Simulation summary

CuNb7 in P4/mmm, tetragonal, at the lattice parameters of Nb7Au | GFN1-xTB (tight binding) (remark: without LO-TO splitting) | highest zone-center phonon 186 cm-1
ordered CdSn0.5Ge0.5N2 in I-4, tetragonal | B3LYP (remark: without LO-TO splitting) | highest zone-center phonon 714 cm-1
FeZn2H6 in Fm-3m, cubic | PBEsol (remark: without LO-TO splitting) | highest zone-center phonon 1994 cm-1
Ba2Ag2AsP in P-6m2 | PBEsol (remark: without LO-TO splitting) | highest zone-center phonon 207 cm-1
Zr2HfGeO8 in C2/m, monoclinic | PBEsol (remark: without LO-TO splitting) | highest zone-center phonon 786 cm-1
CrB-type VB in Cmcm, +2.4% biaxial strain in the (100) plane | HSE06 (remark: without LO-TO splitting) | highest zone-center phonon 721 cm-1
LaHBrI in R3m, rhombohedral | r2SCAN+D3(BJ) (remark: without LO-TO splitting) | highest zone-center phonon 938 cm-1
tin(II) bromide in C2/m, monoclinic, at the lattice parameters of SnCl2 | r2SCAN+rVV10 (remark: without LO-TO splitting) | highest zone-center phonon 177 cm-1
Nb2InLuO8 in Cm, monoclinic | PBEsol (remark: without LO-TO splitting) | highest zone-center phonon 866 cm-1
ZnKSb in P4/nmm, tetragonal | PBEsol (remark: without LO-TO splitting) | highest zone-center phonon 176 cm-1
GaInCdSe2Te2 in C2, monoclinic, P = 1 GPa | PBEsol (remark: without LO-TO splitting) | highest zone-center phonon 239 cm-1
Hg2SnGeAs4 in I-42m | r2SCAN (remark: without LO-TO splitting) | highest zone-center phonon 252 cm-1